Calculated properties

the third transition state in the aqueous cleavage of the Si-P bond of Si(OH)3-PH2 (a cluster model of phosphorus-doped silicon) by OH⁻ (3 further explicit waters, etchant at 1 mol/L, associative path; at this point: H transfer) was studied in B3LYP-D4/C-PCM, where its internuclear distance of the scissile Si–P bond to the leaving group equals 3.972 Å and its magnitude of the unstable-mode frequency equals 1123 1/cm. the intermediate in the aqueous cleavage of the Si-P bond of Si(OH)3-PH2 (a cluster model of phosphorus-doped silicon) by HF (3 further explicit waters, etchant at 1 mol/L, associative path; at this point: adduct) was studied in B3LYP-D4/C-PCM, where its internuclear distance of the scissile Si–P bond to the leaving group equals 2.282 Å, its new-bond length d(Si–F) equals 1.750 Å and its bond angle between the newly attached and departing groups equals 88 deg.